{"compound": "Sb4Te3", "space_group": "R-3m, #166", "system": "-3% uniaxial strain along [11-20]", "method": "DFT (r2SCAN)", "E_strained − E_unstrained [meV/atom]": 4.653, "σ_uniaxial (tensile > 0) [GPa]": -1.515}